wurtzite InN in P63mc, at 4.5 GPa by GFN1-xTB (tight binding) -> lowest optical phonon at the zone centre (negative if imaginary) 65.19 cm⁻¹
PdInSi in #107 by PET-OMat-S (machine-learned potential) -> lowest optical phonon at the zone centre (negative if imaginary) 48.89 cm⁻¹
ordered In₀.₅Ga₀.₅P in #156, in the unit cell of InGaAs₂ by PBEsol -> lowest optical phonon at the zone centre (negative if imaginary) 68.09 cm⁻¹
Ga₃PAs₂ in #44 by GFN1-xTB (tight binding) -> lowest optical phonon at the zone centre (negative if imaginary) 64.37 cm⁻¹
Ge5Si in P-3m1 by GFN1-xTB (tight binding) -> lowest optical phonon at the zone centre (negative if imaginary) 34.12 cm⁻¹
BaCaVO4 in I4mm by PET-OMat-S (machine-learned potential) -> lowest optical phonon at the zone centre (negative if imaginary) -54.49 cm⁻¹
TiWZn₆ in #123 by LDA -> lowest optical phonon at the zone centre (negative if imaginary) 123.6 cm⁻¹
cubic trisilicon tetranitride by PBE -> lowest optical phonon at the zone centre (negative if imaginary) 304.6 cm⁻¹
Ga2PAs in P3m1, on the lattice of In2PAs by PET-OMAD-S (machine-learned potential) -> lowest optical phonon at the zone centre (negative if imaginary) 72.78 cm⁻¹
Sc₂YN₃ in #164 by PET-OMat-S (machine-learned potential) -> lowest optical phonon at the zone centre (negative if imaginary) 92.29 cm⁻¹
Ca₃AsSb in #221, uniaxial [110] strain of -2.4% by PET-OMat-S (machine-learned potential) -> lowest optical phonon at the zone centre (negative if imaginary) -61.12 cm⁻¹
t-tellurium by PET-OMat-S (machine-learned potential) -> lowest optical phonon at the zone centre (negative if imaginary) 79.27 cm⁻¹